Simulation summary

Sr2Ir2InSi (space group P4mm), Ba substituting for Sr (9-fold site), 1 in 8
functional: HSE06
density of states within about 0.4 eV of the Fermi energy: 0.381 states/eV per atom